[DFT-LDA] InGa3Te3S in P3m1, neutral vacancy on the tellurium sublattice (VTe) (site 2 of 3), 32-atom cell, from the pure elements (remark: doubtful: it includes the strain energy of another functional's geometry): ΔE_f = 2.62 eV
[DFT (PBEsol)] LaAg9Zn3 in P-1, neutral vacancy on the zinc sublattice (VZn) (next to 10 Ag), 26-atom cell, from the pure elements: ΔE_f = 1.06 eV
[r2SCAN+rVV10] PtNi2B in Cmcm, neutral Pt-on-B antisite, 24-atom cell, from the pure elements: ΔE_f = 3.93 eV
[MACE-MPA-0 (machine-learned potential)] SnGe5 in P21, neutral germanium self-interstitial (Ge_i), 24-atom cell, Sn-rich: ΔE_f = 0.55 eV
[MACE-MPA-0 (machine-learned potential)] SrPbTeO6 in P312, neutral O interstitial, 27-atom cell, from the pure elements: ΔE_f = 1.07 eV
[optPBE-vdW] Ti5AuIn4 in P4/mmm, neutral H interstitial, 40-atom cell, from the pure elements (remark: doubtful: it includes the strain energy of another functional's geometry): ΔE_f = 0.18 eV
[DFT (r2SCAN)] Mn2CuGe in P4/mmm, neutral antisite copper on the manganese sublattice (CuMn), 32-atom cell, from the pure elements: ΔE_f = 0.24 eV
[DFT (r2SCAN)] Mg3Pd12Ag in P4/mmm, neutral vacancy on the magnesium sublattice (VMg) (site 1 of 2), 32-atom cell, from the pure elements: ΔE_f = 3.17 eV
[PET-OMat-S (machine-learned potential)] ytterbium(III) phosphide in Fm-3m, neutral vacancy on the phosphorus sublattice (VP), 32-atom cell, P-rich: ΔE_f = 2.58 eV
[hybrid DFT (HSE06)] Sr2PtZn3Ge4 in P-4m2, neutral Zn vacancy (5-fold site), 30-atom cell, from the pure elements (remark: doubtful: it includes the strain energy of another functional's geometry): ΔE_f = 0.74 eV
[r2SCAN+D3(BJ)] RbK2SbBr6 in R3, neutral vacancy on the rubidium sublattice (VRb), 40-atom cell, from the pure elements: ΔE_f = 4.38 eV
[DFT (PBEsol)] Ca6LaTe8 in I4/mmm, neutral tellurium self-interstitial (Te_i), 30-atom cell, from the pure elements (remark: doubtful: a missing or small moment may come from starting with too little spin, or none): ΔE_f = 0.50 eV